First-principles data

## Cu5ScO4 (space group P4/mmm)
DFT-r2SCAN results
volume: 11.3 Å³/atom

## CaCo2B2N (space group I4/mmm)
DFT-r2SCAN results
density: 5.17 g/cm³
energy above competing phases: 75 meV/atom
cohesive energy: 5.40 eV/atom
states at Fermi level: 0.38 per eV per atom

## cubic V$_2$SiO$_4$ (space group Fd$\bar{3}$m), gap: own, wavelength: 589, thickness: 500
r2SCAN+U with independent particles and r2SCAN+U's gap, at 589 nm results
refractive index at 589 nm, if that lies below the direct gap: 2.25
birefringence at 589 nm, if that lies below the direct gap: 0.058

## orthorhombic SrAgNbO$_4$ (space group Cmc2$_1$)
DFT-r2SCAN results
volume: 13.9 Å³/atom